Co2Rh5Ir2 in C2/m, no. 12 by DFT-r2SCAN -> heat of formation 0.03 eV atom⁻¹
CsHoW2O8 in P-3m1, no. 164 by r2SCAN shifted to the HSE06 gap -> RI at 589 nm (polarization ⊥ c) 1.72, index of refraction for c-polarized light (589 nm) 1.76
BaRh2Sn2 in Fddd by DFT-r2SCAN -> mean Bader charge on barium atoms 1.34 e, mean Bader charge on rhodium atoms -0.85 e, mean Bader charge on tin atoms 0.19 e
Li2TlLaO4 in I-42m by DFT-r2SCAN -> mean Bader charge on lithium atoms 0.89 e, mean Bader charge on thallium atoms 1.43 e, mean Bader charge on lanthanum atoms 2.10 e, mean Bader charge on oxygen atoms -1.33 e
CsSrCo2Br8 in P-1, no. 2 by r2SCAN+U+rVV10 -> EFG tensor eigenvalue Vzz for Cs -4.34 ×10²¹ V/m², EFG asymmetry parameter η at the Cs site 0.95, size of the Cs NMR quadrupolar coupling CQ 0.360 MHz, highest Cs NQR frequency 0.070 MHz, EFG tensor eigenvalue Vzz for Sr 1.51 ×10²¹ V/m², EFG asymmetry parameter η at the Sr site 0.86
Sr5In4 in C2/m, no. 12 by DFT-r2SCAN -> L* 78, redness (a*) -2, CIELAB b* 8, C* 8
Hf3Ti4As4 in Immm, no. 71 by DFT-r2SCAN -> unscreened plasma energy of the conduction electrons 2.97 eV, smallest principal Drude plasma energy ħω_p 2.64 eV, lowest plasmon energy 19.37 eV, solar absorptance at zero transmittance 47 %, T_vis of a 10 nm film 23 %, bandwidth of hyperbolic dispersion 0.00 eV
Pd2RuF8 in C2/m by DFT-HSE06 -> computed minimum direct band gap 2.52 eV
Y2Cu7Al3 in P2/m, no. 10 by DFT-r2SCAN -> L* 76, redness (a*) 8, CIELAB b* 15, C* 17
Ba2Ir3AuSn4 in P-4m2, no. 115, 193Ir nuclear gamma resonance (NGR) spectrum by DFT-r2SCAN -> mean isomer shift δ with respect to metallic iridium 0.01 mm/s
OsGe2 in C2/m, no. 12 by DFT-r2SCAN -> mean Bader charge on osmium atoms -0.65 e, mean Bader charge on germanium atoms 0.32 e
Ca3Th2HfP6 in C2/m, no. 12 by DFT-r2SCAN -> Hf–P nearest-neighbor distance 2.71 Å, Th–P nearest-neighbor distance 2.88 Å, Ca–P nearest-neighbor distance 2.91 Å
LaAsS in I4/mmm by DFT-HSE06 -> computed bandgap energy 0.00 eV
LaPt4GaAl2 in R-3m, no. 166 by DFT-r2SCAN -> ωp 4.70 eV, rms electron group velocity at EF 7.90 ×10⁵ m/s, product of resistivity and mean free path 18.7 ×10⁻¹⁶ Ω m², minimum unscreened plasma frequency 2.68 eV, highest plasma frequency ωp in any direction 5.43 eV, ρ0λ along the best axis 14.1 ×10⁻¹⁶ Ω m²
Pa6C5H in C2/m, no. 12 by DFT-r2SCAN -> Im ε_inter at ħω = 3 eV 14, Im ε_inter at ħω = 5 eV 12
CsEuW2O8 in C2/c, no. 15 by DFT-r2SCAN -> me* at 9° from the ab-plane normal 21 m0, electron effective mass along b 25 m0